First-principles data

At the r2SCAN+D3(BJ) level, ZrTe2S (P2_1/m, #11) shows a mean distance from the Zr site to its 2 nearest neighbours of 2.617 Å.